[r²SCAN] V2WSi6 (space group C222): bare plasma frequency ω_pl = 2.30 eV, rms electron group velocity at E_F = 2.72 ×10⁵ m/s, λ × ρ_0 = 30.2 ×10⁻¹⁶ Ω m², minimum plasma energy ħω_p = 1.76 eV, max. plasma freq. = 3.11 eV, ρ_0λ along the best axis = 19.6 ×10⁻¹⁶ Ω m²